When the point defect V$_\text{Ga}$[0] in orthorhombic BaPt$_{2}$Ga$_{3}$ (Cmcm, #63) (Ga-rich chemical potentials) is calculated with r2SCAN, the E$_{form}$ is 1.1 eV.

When the point defect V$_\text{N}$[0] in orthorhombic Ti$_{3}$NbN$_{2}$ (Cmcm, #63) (N-rich chemical potentials) is calculated with r2SCAN, the E$_{form}$ is 4.0 eV.

When the point defect V$_\text{Se}$[0] in rhombohedral Rh$_{3}$InSnSe$_{2}$ (R$\bar{3}$m, #166) (Se-rich chemical potentials) is calculated with r2SCAN+rVV10, the E$_{form}$ is 2.8 eV.

We ran r2SCAN on the point defect V$_\text{N}$[0] in orthorhombic Mg$_{2}$PN$_{3}$ (Cmc2$_{1}$, #36) (N-rich chemical potentials) and found that its E$_{form}$ is 4.4 eV.

We ran r2SCAN on the point defect V$_\text{Y}$[0] in rhombohedral Y$_{4}$AgSe$_{3}$ (R$\bar{3}$m, #166) (Y-rich chemical potentials) and found that its E$_{form}$ is 0.9 eV.

We ran r2SCAN on the point defect V$_\text{O}$[0] in rhombohedral SrCaHf$_{7}$O$_{16}$ (R3, #146) (O-rich chemical potentials) and found that its E$_{form}$ is 6.2 eV.

We ran r2SCAN on the point defect V$_\text{O}$[0] in pyroxene-type BiGaO$_{3}$ (O-rich chemical potentials) and found that its E$_{form}$ is 4.0 eV.

We ran r2SCAN on the point defect V$_\text{Pt}$[0] in rhombohedral Pt$_{3}$Cd$_{2}$Ga (R$\bar{3}$m, #166) (Pt-rich chemical potentials) and found that its E$_{form}$ is 1.6 eV.

We ran r2SCAN+U on the point defect V$_\text{Ni}$[0] in trigonal Ni$_{15}$Ti$_{4}$O$_{24}$ (P$\bar{3}$m1, #164) (Ni-rich chemical potentials) and found that its E$_{form}$ is 4.1 eV.

When the point defect V$_\text{Fe}$[0] in orthorhombic FePt$_{5}$ (Cmmm, #65) (Fe-rich chemical potentials) is calculated with r2SCAN, the E$_{form}$ is 1.8 eV.

When the point defect V$_\text{Mg}$[0] in monoclinic Mg$_{2}$HgTe$_{3}$ (Cc, #9) (Mg-rich chemical potentials) is calculated with r2SCAN+rVV10, the E$_{form}$ is 3.7 eV.

We ran r2SCAN+rVV10 on a neutral Mg vacancy in Cs2MgSnTe4 (I-42m) (Mg-rich) and found that its E$_{form}$ is 3.6 eV.

When a neutral O vacancy in Mn2SiO4 (Pnma) (O-rich) is calculated with r2SCAN, the E$_{form}$ is 5.6 eV.

When the point defect V$_\text{Zn}$[0] in tetragonal Mg$_{2}$HgZnS$_{4}$ (I$\bar{4}$2m, #121) (Zn-rich chemical potentials) is calculated with r2SCAN, the E$_{form}$ is 4.2 eV.

We ran r2SCAN on the point defect V$_\text{Ni}$[0] in monoclinic PbNiF$_{4}$ (P2$_{1}$/c, #14) (Ni-rich chemical potentials) and found that its E$_{form}$ is 3.8 eV.

We ran r2SCAN on a neutral Ni vacancy in Nd3Ni6Ga2 (Im-3m) (Ni-rich) and found that its E$_{form}$ is 1.1 eV.